1. cubic Laves phase ScAl<sub>2</sub>, (110) surface orientation, in-plane transport direction orthogonal to [1-10], no grain boundaries, purely diffuse surface scattering: r2SCAN + a Boltzmann size-effect model (remark: not checked against measurements; its bulk resistivity comes from a calculation that missed its lab check) resistivity of a 5 nm wide square wire at 295 K 41.0 micro-ohm cm, resistivity of a 10 nm wide square wire at 295 K 28.7 micro-ohm cm, resistivity of a 20 nm wide square wire at 295 K 22.2 micro-ohm cm
2. φ-In<sub>2</sub>Ag (space group I4/mcm), (110) surface orientation, in-plane transport direction orthogonal to [1-11], no grain boundaries, purely diffuse surface scattering: r2SCAN + a Boltzmann size-effect model (remark: not checked against measurements; its bulk resistivity comes from a calculation that missed its lab check) resistivity of a 5 nm wide square wire at 295 K 33.5 micro-ohm cm, resistivity of a 10 nm wide square wire at 295 K 23.1 micro-ohm cm, resistivity of a 20 nm wide square wire at 295 K 17.9 micro-ohm cm
3. AlScNi<sub>2</sub> (space group Fm-3m), grain-boundary-free, perfectly rough surfaces (p = 0), orientationally averaged: PBEsol + a Boltzmann size-effect model (remark: not checked against measurements; its bulk resistivity comes from a calculation that missed its lab check) resistivity of a 5 nm wide square wire at 295 K 32.6 micro-ohm cm, resistivity of a 10 nm wide square wire at 295 K 22.3 micro-ohm cm, resistivity of a 20 nm wide square wire at 295 K 17.3 micro-ohm cm, resistivity of a 50 nm wide square wire at 295 K 14.5 micro-ohm cm
4. cuprostibite (dicopper antimonide), monocrystalline with (110) top facet, current flow along [1-10], zero surface specularity: r2SCAN + a Boltzmann size-effect model (remark: not checked against measurements; its bulk resistivity comes from a calculation that missed its lab check) resistivity of a 5 nm wide square wire at 295 K 27.9 micro-ohm cm, resistivity of a 10 nm wide square wire at 295 K 18.1 micro-ohm cm, resistivity of a 20 nm wide square wire at 295 K 13.2 micro-ohm cm
5. InAu<sub>3</sub> (space group Pmmn), orientation average, monocrystalline, completely diffuse surface scattering, lattice constant a < b: r2SCAN + a Boltzmann size-effect model (remark: not checked against measurements; its bulk resistivity comes from a calculation that missed its lab check) resistivity of a 5 nm wide square wire at 295 K 29.9 micro-ohm cm, resistivity of a 10 nm wide square wire at 295 K 20.4 micro-ohm cm, resistivity of a 20 nm wide square wire at 295 K 15.6 micro-ohm cm, resistivity of a 50 nm wide square wire at 295 K 12.9 micro-ohm cm
6. Mo2CoB2 (space group Immm), averaged over orientations, single crystal with fully diffuse surfaces: r2SCAN + spin-orbit coupling + a Boltzmann size-effect model (remark: not checked against measurements; its bulk resistivity comes from a calculation that missed its lab check) resistivity of a 5 nm wide square wire at 295 K 43.3 micro-ohm cm, resistivity of a 10 nm wide square wire at 295 K 32.0 micro-ohm cm, resistivity of a 20 nm wide square wire at 295 K 26.5 micro-ohm cm, resistivity of a 50 nm wide square wire at 295 K 23.5 micro-ohm cm
7. Pt<sub>2</sub>Mo (space group Immm), (001) surface orientation, in-plane transport direction orthogonal to [100], no grain boundaries, purely diffuse surface scattering: PBEsol + a Boltzmann size-effect model (remark: not checked against measurements; its bulk resistivity comes from a calculation that missed its lab check; the lattice has imaginary phonons at 295 K in one or more functionals) resistivity of a 5 nm wide square wire at 295 K 42.1 micro-ohm cm, resistivity of a 10 nm wide square wire at 295 K 29.5 micro-ohm cm, resistivity of a 20 nm wide square wire at 295 K 23.2 micro-ohm cm
8. L12 Ru<sub>3</sub>Nb, (110) surface orientation, in-plane transport direction orthogonal to [001], no grain boundaries, purely diffuse surface scattering: r2SCAN + a Boltzmann size-effect model (remark: not checked against measurements; its bulk resistivity comes from a calculation that missed its lab check) resistivity of a 5 nm wide square wire at 295 K 23.0 micro-ohm cm, resistivity of a 10 nm wide square wire at 295 K 17.9 micro-ohm cm, resistivity of a 20 nm wide square wire at 295 K 15.3 micro-ohm cm
9. AlPdLi<sub>2</sub> (space group F-43m), (110) surface orientation, in-plane transport direction orthogonal to [1-10], no grain boundaries, purely diffuse surface scattering: r2SCAN + a Boltzmann size-effect model (remark: not checked against measurements; its bulk resistivity comes from a calculation that missed its lab check) resistivity of a 5 nm wide square wire at 295 K 26.0 micro-ohm cm, resistivity of a 10 nm wide square wire at 295 K 16.5 micro-ohm cm, resistivity of a 20 nm wide square wire at 295 K 11.8 micro-ohm cm
10. C49 HfSi2 (space group Cmcm), (101) top surface, current in that plane and perpendicular to [10-1], single crystal with fully diffuse surfaces: r2SCAN + a Boltzmann size-effect model (remark: not checked against measurements; its bulk resistivity comes from a calculation that missed its lab check) resistivity of a 5 nm wide square wire at 295 K 130 micro-ohm cm, resistivity of a 10 nm wide square wire at 295 K 83.2 micro-ohm cm, resistivity of a 20 nm wide square wire at 295 K 59.2 micro-ohm cm
11. Ni<sub>2</sub>CaGe<sub>2</sub> (space group I4/mmm), grain-boundary-free, perfectly rough surfaces (p = 0), orientationally averaged: RPBE + a Boltzmann size-effect model (remark: not checked against measurements; its bulk resistivity comes from a calculation that missed its lab check) resistivity of a 5 nm wide square wire at 295 K 40.5 micro-ohm cm, resistivity of a 10 nm wide square wire at 295 K 30.2 micro-ohm cm, resistivity of a 20 nm wide square wire at 295 K 25.2 micro-ohm cm, resistivity of a 50 nm wide square wire at 295 K 22.3 micro-ohm cm
12. Ga<sub>3</sub>Ni<sub>2</sub> (space group P-3m1), grain-boundary-free, perfectly rough surfaces (p = 0), orientationally averaged: RPBE + a Boltzmann size-effect model (remark: not checked against measurements; its bulk resistivity comes from a calculation that missed its lab check) resistivity of a 5 nm wide square wire at 295 K 38.6 micro-ohm cm, resistivity of a 10 nm wide square wire at 295 K 23.9 micro-ohm cm, resistivity of a 20 nm wide square wire at 295 K 16.4 micro-ohm cm, resistivity of a 50 nm wide square wire at 295 K 12.0 micro-ohm cm
13. InPtLi<sub>2</sub> (space group F-43m), grain-boundary-free, perfectly rough surfaces (p = 0), orientationally averaged: PBEsol + a Boltzmann size-effect model (remark: not checked against measurements; its bulk resistivity comes from a calculation that missed its lab check) resistivity of a 5 nm wide square wire at 295 K 26.6 micro-ohm cm, resistivity of a 10 nm wide square wire at 295 K 17.6 micro-ohm cm, resistivity of a 20 nm wide square wire at 295 K 12.9 micro-ohm cm, resistivity of a 50 nm wide square wire at 295 K 10.3 micro-ohm cm
14. ReAl<sub>6</sub> (space group Cmcm), (110) surface orientation, in-plane transport direction orthogonal to [1-10], no grain boundaries, purely diffuse surface scattering: r2SCAN + a Boltzmann size-effect model (remark: not checked against measurements; its bulk resistivity comes from a calculation that missed its lab check) resistivity of a 5 nm wide square wire at 295 K 82.5 micro-ohm cm, resistivity of a 10 nm wide square wire at 295 K 62.2 micro-ohm cm, resistivity of a 20 nm wide square wire at 295 K 51.7 micro-ohm cm
15. MoAl<sub>5</sub> (space group R-3c), grain-boundary-free, perfectly rough surfaces (p = 0), orientationally averaged: RPBE + a Boltzmann size-effect model (remark: not checked against measurements; its bulk resistivity comes from a calculation that missed its lab check) resistivity of a 5 nm wide square wire at 295 K 66.6 micro-ohm cm, resistivity of a 10 nm wide square wire at 295 K 44.2 micro-ohm cm, resistivity of a 20 nm wide square wire at 295 K 32.8 micro-ohm cm, resistivity of a 50 nm wide square wire at 295 K 26.1 micro-ohm cm
16. Mg2Ni3P (space group R-3m), (11-20) top surface, current in that plane and perpendicular to [1-10-1], single crystal with fully diffuse surfaces: r2SCAN + a Boltzmann size-effect model (remark: not checked against measurements; its bulk resistivity comes from a calculation that missed its lab check) resistivity of a 5 nm wide square wire at 295 K 52.5 micro-ohm cm, resistivity of a 10 nm wide square wire at 295 K 35.2 micro-ohm cm, resistivity of a 20 nm wide square wire at 295 K 26.7 micro-ohm cm
17. indium metal (In) (space group I4/mmm), grain-boundary-free, perfectly rough surfaces (p = 0), orientationally averaged: r2SCAN + a Boltzmann size-effect model (remark: not checked against measurements) resistivity of a 5 nm wide square wire at 295 K 24.7 micro-ohm cm, resistivity of a 10 nm wide square wire at 295 K 17.1 micro-ohm cm, resistivity of a 20 nm wide square wire at 295 K 13.4 micro-ohm cm, resistivity of a 50 nm wide square wire at 295 K 11.3 micro-ohm cm
18. InAg<sub>2</sub>Mg (space group Fm-3m), (110) surface orientation, in-plane transport direction orthogonal to [1-10], no grain boundaries, purely diffuse surface scattering: r2SCAN + a Boltzmann size-effect model (remark: not checked against measurements; its bulk resistivity comes from a calculation that missed its lab check; the lattice has imaginary phonons at 295 K in one or more functionals) resistivity of a 5 nm wide square wire at 295 K 29.5 micro-ohm cm, resistivity of a 10 nm wide square wire at 295 K 18.1 micro-ohm cm, resistivity of a 20 nm wide square wire at 295 K 12.3 micro-ohm cm
19. AgPd<sub>5</sub>P (space group P4/mmm), monocrystalline with (101) top facet, current flow along [010], zero surface specularity: r2SCAN + a Boltzmann size-effect model (remark: not checked against measurements; its bulk resistivity comes from a calculation that missed its lab check) resistivity of a 5 nm wide square wire at 295 K 33.1 micro-ohm cm, resistivity of a 10 nm wide square wire at 295 K 21.0 micro-ohm cm, resistivity of a 20 nm wide square wire at 295 K 14.7 micro-ohm cm
20. B2 nickel monoaluminide, (110) surface orientation, in-plane transport direction orthogonal to [001], no grain boundaries, purely diffuse surface scattering: r2SCAN + a Boltzmann size-effect model (remark: not checked against measurements; its bulk resistivity comes from a calculation that missed its lab check) resistivity of a 5 nm wide square wire at 295 K 22.2 micro-ohm cm, resistivity of a 10 nm wide square wire at 295 K 13.9 micro-ohm cm, resistivity of a 20 nm wide square wire at 295 K 9.64 micro-ohm cm
21. CoW<sub>2</sub>B<sub>2</sub> (space group Immm), (101) surface orientation, in-plane transport direction orthogonal to [11-1], no grain boundaries, purely diffuse surface scattering: r2SCAN + a Boltzmann size-effect model (remark: not checked against measurements; its bulk resistivity comes from a calculation that missed its lab check) resistivity of a 5 nm wide square wire at 295 K 35.3 micro-ohm cm, resistivity of a 10 nm wide square wire at 295 K 25.2 micro-ohm cm, resistivity of a 20 nm wide square wire at 295 K 20.4 micro-ohm cm
22. tetragonal tin monophosphide, monocrystalline with (001) top facet, current flow along [100], zero surface specularity: r2SCAN + a Boltzmann size-effect model (remark: not checked against measurements; its bulk resistivity comes from a calculation that missed its lab check) resistivity of a 5 nm wide square wire at 295 K 23.6 micro-ohm cm, resistivity of a 10 nm wide square wire at 295 K 14.7 micro-ohm cm, resistivity of a 20 nm wide square wire at 295 K 10.2 micro-ohm cm
23. CrB-type NbB (space group Cmcm), (001) top surface, current along [100], single crystal with fully diffuse surfaces: r2SCAN + a Boltzmann size-effect model (remark: not checked against measurements; its bulk resistivity comes from a calculation that missed its lab check) resistivity of a 5 nm wide square wire at 295 K 61.0 micro-ohm cm, resistivity of a 10 nm wide square wire at 295 K 36.5 micro-ohm cm, resistivity of a 20 nm wide square wire at 295 K 24.2 micro-ohm cm
24. iridium (Ir), monocrystalline with (001) top facet, current flow along [110], zero surface specularity: r2SCAN + a Boltzmann size-effect model (remark: not checked against measurements) resistivity of a 5 nm wide square wire at 295 K 10.3 micro-ohm cm, resistivity of a 10 nm wide square wire at 295 K 7.61 micro-ohm cm, resistivity of a 20 nm wide square wire at 295 K 6.15 micro-ohm cm